r2SCAN meta-GGA gives BaLaTe₂ (space group P4/mmm) a lattice parameter a of 4.769 Å and a cell length c of 6.737 Å.